Computed values

r2SCAN meta-GGA predicts that a neutral H interstitial in CsCl-type CaPd [Pm-3m] (32-atom cell, Ca-rich) has a defect formation energy of -0.53 eV.

DFT-LDA gives neutral Te on the In site in rhombohedral InBi₂Te₄ (indium bismuth telluride) [R3̄m] (28-atom supercell, referenced to the pure elements) (remark: doubtful: it includes the strain energy of another functional's geometry) a defect formation energy of 1.25 eV.

HSE06 hybrid DFT gives a neutral H vacancy in Y2SSeH2 [P-3m1] (54-atom cell, from the pure elements) a defect formation energy of 1.05 eV.

SCAN+rVV10 predicts that neutral Ga on the Sb site (next to 2 Al and 2 Ga) in orthorhombic Ga₃AlSb₄ (gallium aluminum antimonide) [C222₁] (32-atom supercell, referenced to the pure elements) (remark: doubtful: it includes the strain energy of another functional's geometry) has a defect formation energy of 1.57 eV.

r2SCAN meta-GGA predicts that a neutral O vacancy (next to 1 Ge and 2 Pd) in a sheet of Pd₂GeO₆ (27-atom supercell, referenced to the pure elements) has a defect formation energy of 2.27 eV.

BEEF-vdW predicts that a neutral Ge vacancy (site 2 of 5) in triclinic Si₈Ge₅Sn₃ [P1] (32-atom supercell, referenced to the pure elements) (remark: doubtful: it includes the strain energy of another functional's geometry) has a defect formation energy of 2.02 eV.

WC gives neutral Zr on the Ga site in cubic Zr-Ru-Co-Ga compound ZrRuCoGa [F4̄3m] (32-atom supercell, referenced to the pure elements) (remark: doubtful: it includes the strain energy of another functional's geometry) a defect formation energy of 0.59 eV.

HSE06+D3(BJ) predicts that a neutral S vacancy in HfTiS2Se2 [C2/m] (36-atom cell, from the pure elements) (remark: doubtful: it includes the strain energy of another functional's geometry) has a defect formation energy of 3.82 eV.

PET-OMat-S (machine-learned potential) predicts that a neutral S vacancy (site 5 of 6) in rhombohedral Hg₂Zn₅S₆Te [R3m] (42-atom supercell, referenced to the pure elements) has a defect formation energy of 3.56 eV.

HSE06 hybrid DFT predicts that a neutral As vacancy in Pd4Cu3As [I4/mmm] (32-atom cell, from the pure elements) (remark: doubtful: it includes the strain energy of another functional's geometry) has a defect formation energy of 1.59 eV.

GGA-PBEsol gives a neutral Nb vacancy (next to 1 Ge, 4 Nb, 4 Ni and 4 Si) in Nb2Ni2GeSi [P4mm] (24-atom cell, from the pure elements) a defect formation energy of 3.23 eV.

GGA-PBEsol gives neutral Ti on the Zr site in cubic Zr-Ti-Zn compound ZrTiZn₄ [F4̄3m] (24-atom supercell, referenced to the pure elements) a defect formation energy of 0.37 eV.

r2SCAN+SOC predicts that neutral Ta on the Ti site in cubic Ba₂TiTaO₆ (barium titanium tantalum oxide) [Fm3̄m] (40-atom supercell, referenced to the pure elements) (remark: doubtful) has a defect formation energy of 1.67 eV.

PET-OMAD-S (machine-learned potential) predicts that a neutral In vacancy in Hf3InN [Cmcm] (30-atom cell, from the pure elements) has a defect formation energy of 2.48 eV.

DFT-LDA predicts that a neutral O vacancy (5-fold site) in orthorhombic Fr₂TlTaO₄ (francium thallium tantalum oxide) [Imm2] (32-atom supercell, referenced to the pure elements) (remark: doubtful: it includes the strain energy of another functional's geometry) has a defect formation energy of 5.53 eV.

vdW-DF2 gives a neutral Cu-on-Zr antisite in ZrAuCu4 [F-43m] (24-atom cell, from the pure elements) a defect formation energy of 1.75 eV.